DFT results

the reaction HCOOH* → CHOH* + O* on Rh(211) precovered with 1.7 acac per nm², 1.78 nm² cell, acac: acetylacetonate by r²SCAN+rVV10//rev-vdW-DF2 (remark: the same calculation in rev-vdW-DF2 missed its lab check on clean surfaces' barriers; any barrier to entering the layer is left out; the slab's lower magnetic state isn't used) -> energy of the transition state relative to the gas-phase reactant -0.14 eV
the reaction N2H4* → NH2NH* + H* on Ru(0001) precovered with 2.9 PF3 per nm², 1.02 nm² cell by optB88-vdW//rev-vdW-DF2 (remark: the same calculation in rev-vdW-DF2 missed its lab check on clean surfaces' barriers; any barrier to entering the layer is left out) -> energy of the transition state relative to the gas-phase reactant -0.96 eV
hfac (hexafluoroacetylacetonate) H-loss step Ir(hfac)(CO)2* → Ir(CF3C(O)CC(CF3)O)(CO)2* + H* on Ir(211) precovered with 7.7 CO per nm², 1.82 nm² cell, hfac: hexafluoroacetylacetonate by optB88-vdW//rev-vdW-DF2 (remark: the same calculation in rev-vdW-DF2 missed its lab check on clean surfaces' barriers) -> energy of the transition state relative to the gas-phase reactant 0.21 eV, energy of the transition state less that on the clean surface, both relative to the gas 2.69 eV
the reaction Mo(CH2CHCH2)Cp(CO)2* → Mo(cyclo[CCHCHCHCH])(CH2CHCH2)(CO)2* + H* on Mo(321) precovered with 1.8 (Cp) per nm², 1.67 nm² cell by r²SCAN+rVV10//rev-vdW-DF2 (remark: the same calculation in rev-vdW-DF2 missed its lab check on clean surfaces' barriers) -> energy of the transition state relative to the gas-phase reactant -4.89 eV
dissociation Si2H6* → SiH3SiH2* + H* on the mixed Ni/Si-terminated NiSi(111) surface precovered with 1.9 dmap per nm², 1.54 nm² cell, dmap: 1-dimethylamino-2-propoxide by rev-vdW-DF2 (remark: this method missed its lab check on clean surfaces' barriers; the layer has a lower arrangement that the search missed; the surface itself rearranges) -> energy of the transition state relative to the gas-phase reactant -0.41 eV
the reaction Si3H8* → SiH3SiH2* + SiH3* on Si-terminated HfSi(210) (axes b < c < a) by r²SCAN+rVV10//rev-vdW-DF2 (remark: the same calculation in rev-vdW-DF2 missed its lab check) -> energy of the transition state relative to the gas-phase reactant -2.55 eV
reaction SiH4* → SiH3* + H* on Si-terminated PtSi(011) (axes b < a < c) precovered with 15.8 Si per nm², periodic surface cell of 1.58 square nanometres by RPBE//rev-vdW-DF2 (remark: the search may have missed a lower arrangement of the layer) -> energy of the transition state relative to the gas-phase reactant 0.75 eV, energy of the transition state less that on the clean surface, both relative to the gas 0.09 eV